Simulation summary

1. BGa2AlN4 (No. 111): GGA-PBEsol polycrystalline shear wave velocity 5.275 km/s, Debye temperature from elastic constants 820.4 K
2. zinc-blende SiGe (F-43m): HSE theoretical VBM–CBM gap 1.1 eV [expt.: Si0.5Ge0.5 (alloy, amorphous): optical gap = 1.43 eV (film, hydrogenated a-Si,Ge:H, about 50 at.% Ge, magnetron sputtered, Tauc plot)]
3. rock salt barium selenide (No. 225), (001) biaxial strain, ε = -0.5%: GGA-PBEsol volumetric mass density 5.138 g/cm3, mean NN distance 3.263 angstrom, minimum first-shell coordination distance d_min of Se 3.263 angstrom, distance from selenium to the furthest atom in its first coordination sphere 3.284 angstrom, ε_⊥ (normal to the (001) plane) 0.147 % [expt.: unstrained BaSe (B1, Fm-3m): density = 5.02 g/cm³]
4. zinc-blende BP (F-43m): GW (G0W0@PBE) theoretical VBM–CBM gap 2.0 eV [expt.: band gap = 2.0 eV (298 K)]
5. WVC2 (P-3m1): r²SCAN elastic stiffness constant C13 263.1 GPa, elastic stiffness constant C33 670.2 GPa, elastic stiffness constant C44 252.9 GPa, direction-averaged Drude plasma frequency 5.016 eV, ħω_p,ab 5.044 eV, c-axis unscreened plasma energy 4.959 eV
6. In2AlAs3 (No. 119): GW (G0W0@PBE) theoretical direct band gap 0.986 eV
7. TiSiO4 (I-4m2): PBEsol+U theoretical direct band gap 2.671 eV
8. In3PSb2 (No. 44): PET-OMAD-S (machine-learned potential) heat of formation -0.1 eV/atom
9. TiAg3 (No. 123): DFT-LDA electronic density of states near the Fermi level (within about 0.2 eV) 0.836 states/eV per atom, mean Fermi velocity ⟨v_F⟩ 3.710 10⁵ m/s
10. TiZr2N3 (No. 139): GGA-PBEsol volumetric mass density 6.798 g/cm3, mean NN distance 2.171 angstrom, unit cell dimension a 3.156 angstrom, c lattice constant 13.35 angstrom, average nearest-neighbor distance at the 6-coordinate Ti site 2.215 angstrom
11. RuRhAgAl (No. 216): MACE-MPA-0 (machine-learned potential) lowest zone-center optical phonon frequency (negative if imaginary) 133.1 cm⁻¹
12. gamma-titanium aluminide, +3% biaxial strain in (001), no Poisson relaxation: MEAM (force field) strain-induced change in total energy 21.99 meV atom⁻¹, avg. in-plane stress (+ = tension) 6.609 GPa
13. TiWRuC (No. 186): PW91 atomic volume 13 Å^3/atom
14. ordered CaSe0.75S0.25 (No. 221): GGA-PBE effective mass of electrons 0.39 m₀
15. HfTa2C3 (I4/mmm): PET-OMAD-S (machine-learned potential) K_0 281 GPa
16. TaN (P-62m), at 3 GPa: GGA-PBEsol electrical resistivity at 300 K 10 μΩ·cm [expt.: TaN (ε, P-62m) at ambient pressure: resistivity = 128 μΩ cm]